{"compound": "BaSrGa4", "space_group": "Pmmm", "method": "PBEsol", "remark": "doubtful: it includes the strain energy of another functional's geometry", "formation energy from the elements [eV/atom]": -0.49}
{"compound": "orthorhombic F4 O1 Rb2 V1", "space_group": "Cmcm", "method": "PBE+U", "formation energy from the elements [eV/atom]": -3.00}
{"compound": "hexagonal Nb1 S4 W1", "space_group": "P6̄m2", "method": "PET-MAD-S 1.6 (machine-learned potential)", "remark": "doubtful: it includes the strain energy of another functional's geometry", "formation energy from the elements [eV/atom]": -1.07}
{"compound": "In3Sn", "space_group": "Cm", "method": "PBE", "remark": "doubtful: it includes the strain energy of another functional's geometry", "formation energy from the elements [eV/atom]": 0.09}